Simulation summary

Formula; Space group; System; Method; Remark; Result
hexagonal La2O3; P-3m1; Re on La's site; r2SCAN; the spin is unsure; "number of unpaired spins in charge state -4 2; μ_Re in the PAW sphere at defect charge state q = +3 0.79 μ_B; μ_Re in the PAW sphere at defect charge state q = +2 1.51 μ_B; μ_Re in the PAW sphere at defect charge state q = 0 1.59 μ_B; μ_Re in the PAW sphere at defect charge state q = -1 2.42 μ_B; μ_Re in the PAW sphere at defect charge state q = -2 1.67 μ_B"
tetragonal GeSi3; P-4m2, No. 115; I on the Ge site, ordered phase of the alloy; r2SCAN; -; "number of unpaired spins in charge state +2 1; number of unpaired spins in charge state +1 0.0; number of unpaired spins in charge state 0 1; μ_I in the PAW sphere at defect charge state q = +2 0.01 μ_B; μ_I in the PAW sphere at defect charge state q = 0 0.04 μ_B"
tetragonal SnO; -; Ti interstitial; r2SCAN+rVV10; "the spin is unsure; a lower state may be missing"; "number of unpaired spins in charge state +2 0.0; number of unpaired spins in charge state +1 1; μ_Ti in the PAW sphere at defect charge state q = +1 0.10 μ_B"
ZrO2; P42/nmc; interstitial Ti; r2SCAN; "the spin is unsure; a lower state may be missing"; "number of unpaired spins in charge state +4 0.0; number of unpaired spins in charge state +2 2; number of unpaired spins in charge state +1 1; number of unpaired spins in charge state 0 0.0"